Computed values

According to RPBE ΔSCF on r2SCAN+rVV10 geometries, a surface Cu atom (bonded to 8 Cu, and to N of the adsorbate; 0.2 Å above the adsorbate-free surface's top heavy atom; one of 3 alike) beside the adsorbed product of the step N2H4 → NHNH2* + H* (N2H4 dissociates at a bond to H) on pristine Cu(100) (coverage 0.99 per nm²) (remark: the product may have lower forms) has a core-level Cu 2p3/2 binding energy (from the Fermi level, calibrated to one measured line) of 932.50 eV and a core-level Cu 2p3/2 binding-energy shift (relative to the substrate's own line) of -0.31 eV.